At the PBE0-D3(BJ) level, the gas-phase reaction CoCl2(tmeda) → CoCl(tmeda) + Cl (tmeda: tetramethylethylenediamine) shows a length of the Co-Cl bond to the dissociating ligand before dissociation of 2.201 Å, a total WMBO to the leaving ligand of 0.48, a compliance-based force constant of the bond that breaks of 162 N/m, a Bader fragment charge of the leaving ligand before dissociation of -0.70 e and a D_e (frozen fragment geometries) of 468 kJ mol⁻¹.